First-principles data

Q: What does PBEsol at r2SCAN's lattice give for a defect pair of phosphorus on the silicon site and oxygen on the nitrogen site in β-silicon nitride (charge -2, C1 symmetry, atom: the defect's O, with 2 Si as neighbours)?
A: The highest local vibrational mode (LVM) frequency with only this atom allowed to move is 882 cm^-1.

Task: estimate the r2SCAN+rVV10 result for SiH2I2 adsorbed on AlN(0001) with NH2 on 3/4 of the top Al atoms and NH3 on the remaining 1/4 (1.00 intact molecules per nm²) (remark: the slab has an unscreened polarization field).
Answer: minimum nonbonded I(ads)···H(surf) distance 3.20 Å, largest I-Si bond length change upon adsorption 0.005 Å and largest Si-H bond length change upon adsorption 0.003 Å

Task: estimate the r2SCAN+rVV10 result for polar orthorhombic (space group No. 29) Hf0.5Zr0.5O2 with Si on 6.25% of cation sites and uncompensated V_O on 3.12% of the O sublattice (fully relaxed, one Hf15Zr15Si2O62 SQS, uniform switching through the tetragonal P4_2/nmc structure) (remark: the polar phase is strongly distorted).
Answer: cell volume per cation at the saddle point 33.45 Å³ and calculated band gap (at the transition state) 1.38 eV

Task: estimate the r2SCAN+rVV10 result for HNMe2 adsorbed on chlorinated rutile TiO2(110), with 2.6 terminal Cl and 2.6 bridging Cl per nm² (0.87 intact molecules per nm²).
Answer: net QTAIM charge of the adsorbate 0.14 e and adsorption-induced vacuum level shift -0.58 eV